First-principles data

| Crystal | Space group | Functional | Remark | ΔHf [eV atom⁻¹] | expt. |
|---|---|---|---|---|---|
| α-PbO2-type germanium(IV) oxide | - | HSE06 | - | -1.66 | GeO2 (phase not stated): formation enthalpy -536.8 kJ/mol (298 K) |
| BaTl₂S₄ | Cccm, orthorhombic | r2SCAN+D3(BJ) | doubtful: it includes the strain energy of another functional's geometry | -0.96 | - |
| Sc2HfGa5 | I4mm | r2SCAN | - | -0.56 | - |
| SrPbSO₆ | P312, trigonal | optB86b-vdW | - | -1.51 | - |
| Nb₆Pt₃Cu₂Ni | C2/m, monoclinic | PET-OMat-S (machine-learned potential) | - | -0.32 | - |
| Zr₃Se₄Te₂ | P3̄m1, trigonal | r2SCAN+D3(BJ) | - | -1.40 | - |
| Au3Sn2In | P-6m2 | MS-PBEl | doubtful: it relaxed to a cell whose proportions differ from the given one's by over 8% | 0.01 | - |
| Li2In2Se3Te | C2 | PET-MAD-S 1.6 (machine-learned potential) | - | -0.98 | - |
| Mg₂ZnCdTi₂O₈ | Imm2, orthorhombic | r2SCAN | - | -2.70 | - |
| MgY₄Se₇ | Cm, monoclinic | vdW-DF-cx | doubtful: it includes the strain energy of another functional's geometry | -1.82 | - |
| Ti₂Ru₄IrAl₃ | P4mm, tetragonal | PBEsol | - | -0.79 | - |
| Ba₂CdTeO₆ | Fm3̄m, cubic | mBEEF | - | -2.21 | - |